## *CCCHCHCHO → *CCCHCCHO + *H over Cu(111)
optB88-vdW//rev-vdW-DF2 results
remark: the same calculation in rev-vdW-DF2 missed its lab check
activation barrier from the adsorbed reactant: 1.20 eV

## cleavage of chlorine from surface-bound SiClCH3, with SiCH3 and Cl both staying adsorbed, on CoSi2(111) terminated by silicon
RPBE//rev-vdW-DF2 results
activation barrier from the adsorbed reactant: 0.77 eV